Pt3AgAu (#8)
functional: DFT (r2SCAN)
density of states within about 0.4 eV of the Fermi level: 0.820 states/eV per atom

Mn3Ru3ZnP4 (P-6m2)
functional: DFT (r2SCAN)
density of states within about 0.4 eV of the Fermi level: 0.453 states/eV per atom
spin polarisation near the Fermi level: -10.03 %
largest spin moment on one atom: 3.220 μB

SrPd2SnAs (Fmm2)
functional: DFT (r2SCAN)
lattice constant a: 6.411 Å
lattice constant b: 6.442 Å
lattice constant c: 10.56 Å
density: 7.524 g/cm³
mean distance to the nearest neighbour: 2.740 Å
mean distance from As to its 5 nearest neighbours: 2.589 Å

hexagonal perovskite NaBa3Ru2O9, Mn incorporated on the Ru sublattice, sublattice concentration 1/4
functional: vdW-DF2
remark: not the ground state; doubtful: it includes the strain energy of another functional's geometry
substitution energy: -2.6 eV

Y3PdZn3Si2 (#189)
functional: DFT (PBEsol)
volume: 19 Å³ per atom

Ca3MoO6 (#148), Ta incorporated on the Mo sublattice (site 2 of 2), sublattice concentration 1/4
functional: DSH
computed widest gap near the Fermi level: 3.596 eV
computed gap between filled and empty levels: 1.603 eV
net spin moment of the cell: 1 μB
largest spin moment on one atom: 0.194 μB

(110) Ni4CuAl5 surface (#123), 8.2 Å thick film
functional: BEEF-vdW
remark: doubtful: it includes the strain energy of another functional's geometry
surface energy: 1.5 J/m²

(110) NbCuAl surface (#107), 12.2 Å thick film
functional: DFT (r2SCAN)
work function: 4.2 eV

TaMn2B4 (Immm), (010) surface, 4.7 Å film
functional: DFT (PBEsol)
computed band gap: 0.0 eV

Ga3Al3P5Sb (#156), neutral antisite Al on the Ga sublattice (site 2 of 3), 36-atom supercell, referenced to the pure elements
functional: DFT (PBEsol)
formation energy: 0.0 eV

(110) YAgCu surface (#107), 10.0 Å thick film
functional: hybrid DFT (HSE06)
remark: doubtful: it includes the strain energy of another functional's geometry
surface energy: 1.0 J/m²

(110) TiAuZn2 surface (#216), 4.4 Å thick film
functional: r2SCAN+SOC
density of states within about 0.2 eV of the Fermi level: 0.920 states/eV per atom

(010) Sr2ZrSnO6 surface (#14), 5.8 Å thick film
functional: DFT (PBEsol)
electron affinity: 2.2 eV

MgHfNi4 (#216), neutral Mg vacancy defect, 24-atom supercell, referenced to the pure elements
functional: DFT (PBEsol)
formation energy: 1.8 eV

(10-10) Yb3AuIn3Ge2 surface (#189), 18.9 Å thick film
functional: DFT (r2SCAN)
surface energy: 0.9 J/m²

(100) PtPd4Cu4 surface (#139), 8.0 Å thick film
functional: hybrid DFT (HSE06)
remark: doubtful: it includes the strain energy of another functional's geometry
surface energy: 1.5 J/m²